| Compound | Space group | Case | Method | Remark | Result |
|---|---|---|---|---|---|
| substitutional N on the O site in amorphous Ga-Zn-O (Ga:Zn = 1:5) | - | at an O site originally bonded to Ga at 1.80 Å, Zn at 1.89 Å, Zn at 1.98 Å | DFT (r2SCAN) | a learned potential made the glass; not checked against measurements, and a related check on crystals missed; a single hole may be bound too weakly; one site in one model | (1+/0) defect level below the bottom of the conduction band 1.31 eV; (0/1-) defect level below the bottom of the conduction band -0.07 eV; (1+/0) defect level above the top of the valence band 0.01 eV; (0/1-) defect level above the top of the valence band 1.39 eV |
| dissociation of adsorbed CH3CO into adsorbed CH2CO and H on Ru(0001) | - | - | rev-vdW-DF2 | - | d(C–H) at the transition state for the bond being cleaved 1.53 Å; rigid-slab imaginary frequency at the first-order saddle point, given as a positive number 890 cm-1; q_Bader(ads) at the TS -0.62 e; ZPE(TS) − ZPE(reactant state) -0.15 eV |
| the gas-phase dissociative electron attachment e⁻ + GaH2(NMe2) → GaH2 + NMe2⁻ | - | - | PBE0-D3(BJ)//ωB97X-D3(BJ) | not checked against measurements | thermochemical threshold E_th(0 K) 2.89 eV |
| vacancy-compensated Zn-doped wurtzite Al0.75Sc0.25N (Zn on 6.25% of cation sites, vacancies on 2.08% of N sites) | - | stress-free, one quasi-random Al33Sc12Zn3N47 cell, single domain | DFT (LDA) | the same calculation in r2SCAN+rVV10 missed its lab check | piezoelectric coefficient d33 17.3 pm/V; piezoelectric coefficient d31 -6.4 pm/V; piezoelectric coefficient d15 -3.6 pm/V; effective thin-film piezoelectric constant d33,f, clamped in plane, along c 10.04 pm/V |
| rhombohedral GaInZnO4 | R3m | indium-site calcium (CaIn), ordered model, charge -1, no free-carrier scattering, 1e20 defects/cm³, averaged over directions | r2SCAN + T-matrix and Boltzmann transport | this method missed its lab check on dopants that give free carriers; the defect's scattering is probably a little low; the real, disordered material conducts heat much less well | k_L (T = 200 K) 38.7 W m-1 K-1; k_L (T = 400 K) 16.3 W m-1 K-1; k_L (T = 600 K) 10.4 W m-1 K-1 |
| amorphous InGaZnO_x (In/Ga/Zn molar ratio 3/2/1) | - | O atom (bonded to 2 In, 1 Ga and 1 Zn; 3.23 Å from the defect) at an O vacancy (charge +2; the missing O was bonded to 4 In; nearest metals In at 2.4 Å, In at 2.6 Å, In at 2.6 Å, In at 2.7 Å and Ga at 3.8 Å) | LAK on r2SCAN geometries | such values missed their lab check; a learned potential made the glass | nuclear quadrupole coupling constant C_Q of ¹⁷O 2.02 MHz |
| 3C-SiC (F-43m) containing 1.8×10²¹ cm⁻³ of substitutional N_Si (3.7% of the Si sublattice) | - | periodic array of neutral dopants, at the undoped r2SCAN lattice, site symmetry 3m, no spin-orbit coupling | LAK on r2SCAN geometries | not checked against measurements; one dopant per cell can't show mixed charge states | host-band free-carrier count per dopant 0.00 |
| β-Si3N4 | P63/m | carbon–carbon complex (CN–CSi), charge -3, C1 symmetry, local vibrational mode: the highest of 2 found about its light atoms, mainly a stretch of C-C | PBEsol at r2SCAN's lattice | further local modes may be missing | harmonic vibrational frequency 1450 cm-1 |
| pristine rutile SnO2(110) after substitution of 2 Cl for each of 4.7 O/nm² | - | 1.29 nm² cell | r2SCAN+rVV10 | sensitive to the slab's thickness | mean Bader charge before modification of surface Sn bonded to 1 Cl of the added atoms 2.53 e; average Bader charge on surface Sn atoms with 1 added Cl, after surface modification 2.52 e; mean Sn–O back-bond length before modification, for back bonds that stay intact, surface Sn bonded to 1 of the added Cl 2.035 Å; mean Sn–O back-bond length after modification, intact back bonds of surface Sn bonded to 1 added Cl 2.086 Å |
| the reaction SiClOH* → OH* + SiCl* on Si-terminated Mo3Si(110) | - | - | rev-vdW-DF2 | not checked against measurements | ΔE_rxn (species adsorbed separately) 0.21 eV |
| half-Heusler SnAuMg | - | - | RPBE + Boltzmann transport | the same calculation in r2SCAN missed its lab check | electron mean free path λ at 295 K, from the ρλ product and the phonon-limited resistivity 13.9 nm; λ_e (current-weighted, T = 295 K) 14.6 nm |
| SiClOC(CH3)(CHC(CH3)(O))(ads) → SiOC(CH3)(CHC(CH3)(O))(ads) + Cl(ads) on CoSi2(111) (Si-terminated) | - | - | rev-vdW-DF2 | this method missed its lab check | E_a from the adsorbed reactant 1.01 eV |